DFT results

At the r2SCAN level, an In atom (bonded to 6 O; 3.62 Å from the defect) at interstitial H (charge -1; as H on metal; nearest metals Ga at 1.7 Å, Zn at 1.8 Å, Ga at 2.5 Å, In at 2.9 Å and In at 3.2 Å) in InGaZnO<sub>4</sub> quenched into the amorphous state at 3 K ps⁻¹ (remark: such values missed their lab check, which had only other elements; a learned potential made the glass; usually not the lowest form at this charge) shows a ¹¹⁵In C_Q of -230 MHz and a quadrupole asymmetry parameter η of 0.32. According to r2SCAN, an In atom (bonded to 5 O; to 6 O without the defect; 3.00 Å from the defect) at interstitial H (charge -1; as a hydroxyl; nearest metals In at 2.6 Å, In at 2.7 Å, In at 3.0 Å, In at 3.1 Å and In at 3.2 Å) in amorphous In<sub>2</sub>O<sub>3</sub> (a-In<sub>2</sub>O<sub>3</sub>) (remark: such values missed their lab check, which had only other elements; a learned potential made the glass; it may ionize in a larger cell; metals trap two of the electrons, and in HSE06 such forms are almost never as stable as charge +1; includes a lasting rearrangement of the glass; the sign means little, as η is near 1) has a ¹¹⁵In C_Q of -265 MHz and a quadrupole asymmetry parameter η of 0.91. According to r2SCAN, an In atom (bonded to 5 O at 2.08 to 2.21 Å) in indium gallium oxide (amorphous, 1 In per 1 Ga) (quenched structure 4, no defects) (remark: such values missed their lab check, which had only other elements; a learned potential made the glass) has a ¹¹⁵In C_Q of 167 MHz and a quadrupole asymmetry parameter η of 0.57. At the LAK on r²SCAN geometries level, an In atom (neighbours O at 2.10, 2.15, 2.25, 2.28 and 2.29 Å; H at 2.09 Å; nearest metal Zn at 3.14 Å; 2.09 Å from the defect) at an O vacancy holding two H (charge 0; as two H on metals; the missing O was bonded to 3 In and 1 Ga; nearest metals In at 2.2 Å, In at 2.2 Å, In at 2.2 Å, Ga at 2.3 Å and In at 3.1 Å) in amorphous In-Ga-Zn oxide (In:Ga:Zn = 4:1:1) (remark: such values missed their lab check, which had only other elements; a learned potential made the glass) shows a ¹¹⁵In C_Q of 197 MHz and a quadrupole asymmetry parameter η of 0.62. According to r2SCAN, an In atom (bonded to 6 O at 2.11 to 2.32 Å) in amorphous indium gallium zinc oxide with an atomic ratio of In:Ga:Zn = 3:2:1 (quenched structure 2, no defects) (remark: such values missed their lab check, which had only other elements; a learned potential made the glass) has a ¹¹⁵In C_Q of 211 MHz and a quadrupole asymmetry parameter η of 0.32. At the r2SCAN level, an In atom (bonded to 6 O; 2.60 Å from the defect) at interstitial H (charge +1; as a hydroxyl; nearest metals Zn at 2.4 Å, Zn at 2.6 Å, In at 2.6 Å, In at 2.8 Å and In at 3.0 Å) in indium zinc oxide (amorphous, 1 In per 1 Zn) (remark: such values missed their lab check, which had only other elements; a learned potential made the glass) shows a ¹¹⁵In C_Q of -139 MHz and a quadrupole asymmetry parameter η of 0.51. According to r2SCAN, an In atom (bonded to 5 O; 2.60 Å from the defect) at interstitial H (charge +1; as a hydroxyl; nearest metals In at 2.6 Å, Zn at 2.6 Å, In at 2.6 Å, In at 2.6 Å and In at 2.7 Å) in amorphous In-Ga-Zn oxide (In:Ga:Zn = 5:1:3) (remark: such values missed their lab check, which had only other elements; a learned potential made the glass) has a ¹¹⁵In C_Q of -180 MHz and a quadrupole asymmetry parameter η of 0.89. According to r2SCAN, an In atom (bonded to 5 O; 3.97 Å from the defect) at an O vacancy holding one H (charge +1; as H on metal; the missing O was bonded to 3 In; nearest metals In at 2.1 Å, In at 2.3 Å, In at 2.6 Å, In at 2.9 Å and In at 3.3 Å) in amorphous In-Ga-Zn oxide (In:Ga:Zn = 5:1:6) (remark: such values missed their lab check, which had only other elements; a learned potential made the glass) has a ¹¹⁵In C_Q of 157 MHz and a quadrupole asymmetry parameter η of 0.40. According to r2SCAN, an In atom (bonded to 5 O; 2.25 Å from the defect) at an O vacancy (charge +2; the missing O was bonded to 2 In and 1 Ga; nearest metals In at 2.3 Å, Ga at 2.4 Å, In at 2.4 Å, In at 2.7 Å and Ga at 3.5 Å) in amorphous In-Ga-Zn oxide (In:Ga:Zn = 2:1:1) (remark: such values missed their lab check, which had only other elements; a learned potential made the glass; includes a lasting rearrangement of the glass) has a ¹¹⁵In C_Q of 175 MHz and a quadrupole asymmetry parameter η of 0.89. According to HSE06 on r²SCAN geometries, an In atom (bonded to 5 O; 2.70 Å from the defect) at interstitial H (charge -1; as a hydroxyl; nearest metals In at 2.6 Å, Zn at 2.7 Å, In at 2.7 Å, In at 2.7 Å and In at 2.8 Å) in amorphous indium gallium zinc oxide with an atomic ratio of In:Ga:Zn = 2:1:2 (remark: such values missed their lab check, which had only other elements; a learned potential made the glass; it may ionize in a larger cell; metals trap two of the electrons, and in HSE06 such forms are almost never as stable as charge +1; includes a lasting rearrangement of the glass) has a ¹¹⁵In C_Q of 312 MHz. At the HSE06 on r²SCAN geometries level, an In atom (bonded to 6 O; 2.38 Å from the defect) at an O vacancy holding two H (charge +2; as one H on metal and a hydroxyl; the missing O was bonded to 4 In; nearest metals In at 2.1 Å, In at 2.2 Å, In at 2.3 Å, In at 2.6 Å and In at 3.6 Å) in indium gallium oxide (amorphous, 2 In per 1 Ga) (remark: such values missed their lab check, which had only other elements; a learned potential made the glass; the sign means little, as η is near 1) shows a ¹¹⁵In C_Q of -134 MHz. According to HSE06 on r²SCAN geometries, an In atom (with a share of the trapped electrons; neighbours O at 2.20, 2.24 and 2.30 Å; nearest metal In at 2.89 Å; 1.87 Å from the defect) at an O vacancy (charge 0; the missing O was bonded to 4 In; nearest metals In at 1.9 Å, In at 2.1 Å, In at 2.3 Å, In at 3.0 Å and Ga at 3.2 Å) in indium gallium oxide (amorphous, 3 In per 1 Ga) (remark: such values missed their lab check, which had only other elements; a learned potential made the glass; it may ionize in a larger cell) has a ¹¹⁵In C_Q of -373 MHz and a quadrupole asymmetry parameter η of 0.34.